First-principles data

Sr2MgPb3 [Cm]
functional: r2SCAN
Voigt–Reuss–Hill shear modulus: 14.91 GPa
Hill Young's modulus E$_{H}$: 38.87 GPa
Poisson's ratio (Voigt–Reuss–Hill average): 0.304
longitudinal sound velocity v$_{l}$ (polycrystalline): 2.752 km s⁻¹
v$_{t}$ (polycrystal): 1.461 km s⁻¹
Debye temperature from elastic wave velocities: 152.2 K

trigonal MnLiTl$_{2}$H$_{6}$ [No. 164], 2 GPa
functional: LDA
magnetic moment per atom: 0.20 μ_B/atom

HfPd8 [I4/mmm], +1% uniaxial strain along [001]
functional: HSE06
calculated band gap E$_{g}$: 0.00 eV

NbWCu2Al4 [C2]
functional: SOGGA
remark: doubtful: it includes the strain energy of another functional's geometry
ΔE$_{f}$: -0.09 eV atom⁻¹

Ti2RuNi2Si5 [P4mm]
functional: r2SCAN
electronic density of states near the Fermi level (within about 0.4 eV): 0.395 states/eV per atom
relative energy vs. P4/mmm ordering: -4.641 meV per atom

cubic SnBeLi$_{2}$ [No. 216]
functional: LDA
remark: doubtful: so small a gap may close between the k-points
calculated band gap E$_{g}$: 0.06 eV

tetragonal Ni$_{4}$CuCo$_{3}$ [No. 123]
functional: PBEsol+SOC
electronic density of states near the Fermi level (within about 0.2 eV): 0.997 states/eV per atom
maximum spin magnetic moment on a single atom: 1.663 μ_B
largest single-atom μ$_{orb}$ (magnitude): 0.079 μ_B

MnCu4ZnAlGa [P4/mmm]
functional: LDA
magnetic moment per atom: 0.38 μ_B/atom

tetragonal Li$_{4}$OBr$_{2}$ [No. 139], (110) plane strained biaxially by +1%
functional: r²SCAN-L
calculated band gap E$_{g}$: 5.06 eV

orthorhombic Ir$_{2}$TiWO$_{8}$ [No. 35]
functional: r2SCAN
mean atomic volume: 11.0 Å³ per atom

hexagonal ZrS$_{2}$ [No. 186], lattice parameters set to ZrSe$_{2}$ values
functional: r²SCAN+D3(BJ)
mean nearest-neighbor separation: 2.593 angstrom
mean S-site bond distance (CN = 3): 2.593 angstrom

tetragonal Ga$_{4}$SbSe$_{3}$ [No. 139]
functional: r2SCAN
mean atomic volume: 21.3 Å³ per atom

monoclinic Co$_{16}$FeMn [No. 12]
functional: MACE-MPA-0 (machine-learned potential)
remark: without LO-TO splitting
highest Γ-point phonon frequency: 231 cm^-1

Hf2TiWMoN5 [Imm2]
functional: MACE-MPA-0 (machine-learned potential)
mean atomic volume: 10.9 Å³ per atom

HfScLiCuSn4 [Pmm2]
functional: rSCAN
remark: doubtful: it includes the strain energy of another functional's geometry
ΔE$_{f}$: -0.32 eV atom⁻¹

monoclinic Sr$_{6}$TeS$_{4}$Se [No. 12], 1 GPa
functional: r2SCAN
remark: doubtful
electron band mass: 0.40 m_e